| crystal | system | functional | remark | result |
|---|---|---|---|---|
| AlMe2(OiPr) adsorbed on bare CoSi2(111), ending in a Si-Co-Si trilayer | adsorbed as the whole molecule, 0.91 per square nanometre | vdW-DF2 | at best metastable, as a reacted form is lower in r2SCAN+rVV10 | minimum O-Si distance between adsorbate O and surface Si 1.78 Å |
| atomic O adsorbed on β-Si3N4(0001) with 6.0 Si-H and 6.0 NH per nm² | coverage of 0.67 × 10¹⁴ cm⁻² | r²SCAN+rVV10 | at best metastable, as a reacted form is lower in r2SCAN+rVV10; a bond of the surface opens | minimum O-Si distance between adsorbate O and surface Si 1.66 Å; minimum O-N distance between adsorbate O and surface N 1.46 Å |